{"compound": "AlH3 adsorbed on Mo(110)", "method": "RPBE//rev-vdW-DF2", "remark": "the same calculation in rev-vdW-DF2 missed its lab check on binding energies; some starts fell apart, so it may be short-lived", "Gibbs adsorption energy within the harmonic approximation at 200 °C and 10 Pa [eV]": -1.52, "Gibbs adsorption energy within the harmonic approximation at 300 °C and 10 Pa [eV]": -1.28, "Gibbs adsorption energy within the harmonic approximation at 400 °C and 10 Pa [eV]": -1.05}
{"compound": "CH2CHCHCH2 on Ru(0001)", "method": "optB88-vdW//rev-vdW-DF2", "remark": "the same calculation in rev-vdW-DF2 missed its lab check on binding energies", "Gibbs adsorption energy within the harmonic approximation at 200 °C and 10 Pa [eV]": -0.96, "Gibbs adsorption energy within the harmonic approximation at 300 °C and 10 Pa [eV]": -0.68, "Gibbs adsorption energy within the harmonic approximation at 400 °C and 10 Pa [eV]": -0.40}